Calculated properties

Calculations on bis(ethylcyclopentadienyl)ruthenium adsorbed on (0001)-oriented 4H-SiC whose topmost Si atoms each carry one OH (0.98 nm² periodic slab model) with r²SCAN+rVV10 (remark: on the hexagonally stacked one of this polytype's two terraces) yield a shortest distance from the molecule's H to the surface's O of 2.32 Å and a net Bader charge of the adsorbed molecule of 0.02 e.
Calculations on H2 adsorbed on a full inhibitor layer of iodoethane (bound by EtI + H* → C2H5* + HI; 4.5 per nm²) on amorphous Al2O3 with 7.2 OH/nm² (1.11 nm² periodic slab model) with r²SCAN+rVV10 (remark: one patch of a glass that a learned potential made; the slab has a lower form) yield a shortest distance from the molecule's H to the surface's O of 2.67 Å and a net Bader charge of the adsorbed molecule of 0.00 e.
With r²SCAN+rVV10, we obtain for H2O adsorbed on a full inhibitor layer of pivalic acid (bound by tBuCOOH + OH* → C5H9O2* + H2O; 2.8 per nm²) on amorphous SiO2 with 4.1 OH/nm² (1.45 nm² periodic slab model) (remark: one patch of a glass that a learned potential made; the slab has a lower form) a shortest distance from the molecule's H to the surface's O of 1.99 Å and a net Bader charge of the adsorbed molecule of 0.00 e.
With r²SCAN+rVV10, we obtain for H2 adsorbed on β-Si3N4(0001) with 6.0 OH and 6.0 NH per nm², carrying the product of O-H* + Ru(tmm)(CO)3 → O-Ru(CO)3(tmm·H)* (1.50 nm² periodic slab model) (remark: the slab has a lower form) a shortest distance from the molecule's H to the surface's O of 2.65 Å and a net Bader charge of the adsorbed molecule of 0.00 e.
Calculations on H2O adsorbed on a full inhibitor layer of (diethylamino)trimethylsilane (bound by SiMe3(NEt2) + H* → SiC3H9* + C4H11N; 2.5 per nm²) on amorphous HfO2 with 6.7 OH/nm² (1.19 nm² periodic slab model) with r²SCAN+rVV10 (remark: one patch of a glass that a learned potential made) yield a shortest distance from the molecule's H to the surface's O of 1.68 Å, a shortest distance from the molecule's O to the surface's H of 1.98 Å, an elongation of the molecule's most stretched O-H bond on adsorption of 4 % and a net Bader charge of the adsorbed molecule of -0.02 e.